First-principles data

Compound	Symmetry	Functional	Remark	Result
MnGa₂SeS₃	P1, triclinic	r2SCAN and HSE06	signs depend on the cell's orientation	piezoelectric stress coefficient e21 -0.01 C/m²; piezoelectric stress coefficient e22 -0.02 C/m²; piezoelectric stress coefficient e23 -0.01 C/m²; piezoelectric stress coefficient e24 0.00 C/m²; piezoelectric stress coefficient e25 0.08 C/m²; piezoelectric stress coefficient e26 -0.01 C/m²
Sn₂WO₅	P2₁/c, monoclinic	r2SCAN+rVV10	-	√⟨u²⟩ per Cartesian component for Sn at 0 K 0.040 angstrom; √⟨u²⟩ per Cartesian component for W at 0 K 0.030 angstrom; √⟨u²⟩ per Cartesian component for O at 0 K 0.060 angstrom
DyPtAs	P6₃/mmc, hexagonal	r2SCAN	-	total e–ph coupling constant 0.33; share of the total EPC constant due to the three lowest-frequency phonon branches 32 %; Tc (superconducting, no 4f moments) 0.00 K; SC transition temperature including gap anisotropy in the absence of 4f moments 0.00 K; γ (with electron-phonon mass enhancement) 2.1 mJ/(K² mol of formula units); Fermi-level density of states g(EF) summed over spin 0.22 per eV per atom
Ba₃AlP₃	Cmce, orthorhombic	HSE06	-	high-frequency dielectric constant 7.35; refractive index (RI) 2.71; birefringence Δn 0.110; reflectance R (hν < Eg) 0.213; clamped-ion polarisability 34.3 Å³ per formula unit